Simulation summary

S8Sn2TaTi, V_S× center (next to 2 Sn and 1 Ti) in a sheet, 36 atoms/cell | rev-vdW-DF2 | work function 5.90 eV
(001) Bi4Hf5 surface (I4/m, No. 87), thickness t = 3.8 Å | HSE06 | work function 4.15 eV
Ca3Al2Si2 (Immm), (010) surface, 11.1 Å film | optPBE-vdW | work function 3.61 eV
(110) Au2Nb2Rh surface (Immm, No. 71), thickness t = 9.3 Å | MS-PBEl | work function 4.72 eV
(100) B11 AuTi surface, thickness t = 6.6 Å | r2SCAN+SOC | work function 3.79 eV
Be2Re, (10-10) thin film, ~11 Å thick | HSE06 | work function 4.61 eV
ZrRuPdGa (I-4m2), (100) surface, 8.4 Å film | PBEsol | work function 4.09 eV
(010) Au2BaCa2 surface (Cmc2_1, No. 36), thickness t = 14.6 Å | HSE03+SOC | work function 2.70 eV
(001) Ge2Ru2Sr surface (Fddd, No. 70), thickness t = 9.7 Å | PBEsol | work function 3.43 eV
Sr3Mg2Au3Sn (Amm2), (010) surface, 6.7 Å film | r2SCAN (remark: doubtful) | work function 2.68 eV
(10-11) Al4C6HfZr2 surface (R-3m, No. 166), thickness t = 8.6 Å | HSE06 | work function 4.15 eV
(100) Ir3Mg2Zn6 surface (C2/m, No. 12), thickness t = 8.6 Å | MS1 | work function 3.99 eV
(010) GdSn2 surface (Cmcm, No. 63), thickness t = 8.1 Å | v2-sregTM | work function 4.11 eV
(110) AlOTi3 surface (Cmcm, No. 63), thickness t = 11.6 Å | r2SCAN+D3(BJ) | work function 3.49 eV
(001) Ir6NbTi5 surface (Immm, No. 71), thickness t = 12.2 Å | HISS | work function 4.55 eV
Cl2Lu2Sn (P-3m1, No. 164), 2D sheet, 2-layer stack | LDA | work function 3.65 eV
(100) AlAu2Ti5 surface (I4/mmm, No. 139), thickness t = 8.0 Å | r2SCAN | work function 4.07 eV
(110) AsMn2 surface (F-43m, No. 216), thickness t = 9.7 Å | PBEsol (remark: doubtful) | work function 4.47 eV
Ni3Rh2, (0001) thin film, ≈10-Å-thick layer, film plane {111} in the underlying cubic frame | PBEsol+SOC | work function 5.04 eV
Ta4NbMo5 (P4/mmm), (110) surface, 6.8 Å film | HSE06 | work function 4.77 eV
HfSn4SSe9, P substituting for Se (site 2 of 9) in a sheet, 1 in 18 | r2SCAN (remark: doubtful) | work function 6.10 eV
Pd8PtSn2, (001) thin film, film thickness ~12 Å, plane indexed on the ordered lattice, Au replacing the outermost Pd atoms | r2SCAN | work function 4.78 eV
MnSiSr, (100) thin film, film thickness ~10 Å, plane indexed on the ordered lattice, La replacing the outermost Sr atoms | optPBE-vdW (remark: doubtful) | work function 3.31 eV
(100) CaLa2Ru surface (C2/m, No. 12), thickness t = 12.6 Å | HSE06 | work function 2.66 eV
DyCu2Si2 (I4/mmm), (100) surface, 3.9 Å film | PBEsol | work function 4.09 eV
(111) Ir3Ru surface (Pm-3m, No. 221), thickness t = 4.4 Å | r2SCAN | work function 5.35 eV
(10-10) Nb3Pt2V3 surface (R32, No. 155), thickness t = 4.0 Å | PBEsol | work function 4.01 eV
(100) CoFeGa surface (I4mm, No. 107), thickness t = 7.1 Å | BEEF-vdW | work function 4.37 eV
(001) Mo3NPd2 surface (P4_132, No. 213), thickness t = 6.8 Å | r2SCAN+SOC | work function 4.35 eV
(10-10) CoCu4Pt surface (P-3m1, No. 164), thickness t = 4.5 Å | optPBE-vdW | work function 4.93 eV
(110) ordered Nb2W0.5Mo2.5 surface (P4/mmm, No. 123), thickness t = 4.5 Å | LDA | work function 4.37 eV
(10-10) Hf2InPd3 surface (P-3m1, No. 164), thickness t = 4.0 Å | PBEsol | work function 4.06 eV